DFT results

| Formula | Space group | Functional | Result |
|---|---|---|---|
| AlAuBa2O4 | No. 123 | MACE-MPA-0 (machine-learned potential) | polycrystalline shear modulus in the Voigt-Reuss-Hill approximation 41.34 GPa; Young's modulus (Voigt–Reuss–Hill average) 108.0 GPa; C11 142.2 GPa; C12 79.24 GPa; C13 64.59 GPa; C33 133.9 GPa |
| SnAuAgO2 | No. 15 | MACE-MPA-0 (machine-learned potential) | polycrystalline shear modulus in the Voigt-Reuss-Hill approximation 10.90 GPa; Young's modulus (Voigt–Reuss–Hill average) 29.61 GPa; highest zone-center phonon frequency of the computed cell 453.4 cm⁻¹; Poisson's ratio (Voigt–Reuss–Hill average) 0.358; polycrystalline longitudinal elastic wave velocity vl 2.391 km/s; aggregate shear-wave velocity VS 1.123 km/s |
| MoSi2C3 | P3m1 | PET-OMat-S (machine-learned potential) | polycrystalline shear modulus in the Voigt-Reuss-Hill approximation 102.5 GPa; Young's modulus (Voigt–Reuss–Hill average) 263.6 GPa; C11 363.6 GPa; C12 121.6 GPa; C13 110.1 GPa; C33 434.3 GPa |
| half-Heusler CdNaAs | - | MACE-MPA-0 (machine-learned potential) | polycrystalline shear modulus in the Voigt-Reuss-Hill approximation 21.51 GPa; Young's modulus (Voigt–Reuss–Hill average) 55.26 GPa; C11 72.33 GPa; C12 27.96 GPa; C44 21.07 GPa; Poisson's ratio (Voigt–Reuss–Hill average) 0.285 |
| VWP2 | Imm2 | PET-MAD-S 1.6 (machine-learned potential) | polycrystalline shear modulus in the Voigt-Reuss-Hill approximation 111.3 GPa; Young's modulus (Voigt–Reuss–Hill average) 281.7 GPa; Poisson's ratio (Voigt–Reuss–Hill average) 0.265; polycrystalline longitudinal elastic wave velocity vl 6.275 km/s; aggregate shear-wave velocity VS 3.547 km/s; Debye temperature from elastic constants 488.2 K |
| Fe2RuIrSr2Ge4 | No. 21 | MACE-MPA-0 (machine-learned potential) | polycrystalline shear modulus in the Voigt-Reuss-Hill approximation 39.76 GPa; Young's modulus (Voigt–Reuss–Hill average) 100.5 GPa; highest zone-center phonon frequency of the computed cell 237.8 cm⁻¹; enthalpy of mixing ΔH_mix from the I-4m2 end members SrRuFeGe2 and SrIrFeGe2 2.331 meV atom⁻¹; Poisson's ratio (Voigt–Reuss–Hill average) 0.264; polycrystalline longitudinal elastic wave velocity vl 4.059 km/s |
| TaS (tantalum monosulfide) | No. 187 | PET-OMAD-S (machine-learned potential) | polycrystalline shear modulus in the Voigt-Reuss-Hill approximation 74.29 GPa; Young's modulus (Voigt–Reuss–Hill average) 197.9 GPa; C11 245.8 GPa; C12 154.9 GPa; C13 165.4 GPa; C33 323.8 GPa |
| Zr2WSi6 | C222 | PET-OMat-S (machine-learned potential) | polycrystalline shear modulus in the Voigt-Reuss-Hill approximation 105.9 GPa; Young's modulus (Voigt–Reuss–Hill average) 255.5 GPa; Poisson's ratio (Voigt–Reuss–Hill average) 0.206; polycrystalline longitudinal elastic wave velocity vl 6.707 km/s; aggregate shear-wave velocity VS 4.080 km/s; Debye temperature from elastic constants 538.1 K |